Calculated properties

crystal, space group, case, functional, remark, result
TaNbW2S8, P-6m2, "Sb substituting for S (site 2 of 4), 1 in 24", GFN1-xTB (tight binding), -, density of states within about 0.4 eV of the Fermi level 0.579 states/eV per atom
Sr2GeNAs(0 1 0) slab, P2_1/m, film 3.9 angstroms in thickness, HSE, -, electron affinity 2.53 eV
intermetallic Mo2Ru3Co2, P3m1, -, PBEsol+DMFT, -, largest lasting moment of a d shell in the paramagnet 0.924 μB; largest instantaneous moment of a d shell 1.768 μB
ordered CaMg0.5Zn0.5Bi2, I-4m2, "neutral Ca vacancy defect, 32-atom supercell, elemental reference states", SevenNet-l3i5 (machine-learned potential), -, defect formation energy 1.95 eV
intermetallic Zr5Ag, P4/mmm, "neutral H in an interstitial position, supercell size: 24 atoms", mBEEF, -, density of states within about 0.4 eV of the Fermi level 1.015 states/eV per atom
rhombohedral Ni3C, -, "Br-for-C substitution, substituted fraction x = 1/8", GGA-PBEsol, -, substitution energy 3.67 eV
molybdite (MoO3), -, "Mn-for-Mo substitution, x_Mn = 25%", PBEsol+SOC, -, calculated gap between filled and empty levels 0.000 eV
intermetallic Y2PtAg, P4/mmm, "Al-for-Pt substitution, substituted fraction x = 1/8", SG4, doubtful: it includes the strain energy of another functional's geometry, substitution energy 1.39 eV